{"compound": "YScInN₃", "space_group": "I4mm", "method": "DFT-LDA", "conduction-band effective mass [m_e]": 0.26}
{"compound": "magnesium germanium nitride", "space_group": "R3̄m", "method": "revTPSS", "conduction-band effective mass [m_e]": 0.17}
{"compound": "InAlO₃", "space_group": "R32", "method": "revPBE", "conduction-band effective mass [m_e]": 0.28}
{"compound": "SnGeSi₂O₈", "space_group": "P2/m", "system": "(001) biaxial strain, ε∥ = +1.5%, ε⊥ = 0", "method": "GGA-PBEsol", "conduction-band effective mass [m_e]": 0.27}
{"compound": "PbSi3C4", "space_group": "P3m1", "method": "GGA-PBE", "remark": "doubtful: the gap is so narrow that the bands may be inverted", "conduction-band effective mass [m_e]": 0.30}
{"compound": "Sc₃Al₂BN₆", "space_group": "Cm", "method": "GGA-PBEsol", "conduction-band effective mass [m_e]": 0.84}
{"compound": "K₄NaCl₅", "space_group": "C2/m", "method": "GGA-PBE", "conduction-band effective mass [m_e]": 0.45}
{"compound": "KLaSn2O6", "space_group": "P4/mmm", "method": "GGA-PBEsol", "conduction-band effective mass [m_e]": 0.21}